DFT results

* cubic Al18Mg3W2 (space group Fd-3m), (100) facet, outermost layer 2 Al, subsurface 4 Al (out of MgAl4) and 2 Al and, on the other side, outermost layer Mg (out of MgAl4), subsurface 4 Al: r²SCAN mean surface energy 1.18 J/m², mean tensile surface stress averaged over directions 2.4 N/m
* cubic GeNi4O8Ti (space group F-43m), (100) facet, outermost layer a half-occupied layer of Ni2O4, subsurface Ge and, on the other side, outermost layer a half-occupied layer of Ni2O4, subsurface Ti: r2SCAN+U mean surface energy 1.60 J/m², filled surface states above valence top 0.54 eV, empty surface states below conduction bottom 0.22 eV, mean tensile surface stress averaged over directions -0.5 N/m
* monoclinic Al6OSi8Sr13 (space group C2/m), (001) facet, outermost layer SrO, subsurface Si and, on the other side, outermost layer Si, subsurface Sr: r²SCAN mean surface energy 0.84 J/m², mean tensile surface stress averaged over directions 0.7 N/m
* rhombohedral Al8HfSc3 (space group R3m), (0001) facet, outermost layer Sc, subsurface Al, Sc, 3 Al and Hf and, on the other side, outermost layer 3 Al, subsurface Sc, Al and Hf: r²SCAN mean surface energy 1.45 J/m², mean tensile surface stress averaged over directions 1.6 N/m